At the GGA-PBEsol level, Y2AlInO6 (P2_1/c) (remark: doubtful) shows a hole conductivity effective mass (directional harmonic mean) of 2.368 m0.
At the r²SCAN level, MgZn3Sn4As8 (P1) shows a computed Eg of 0.45 eV.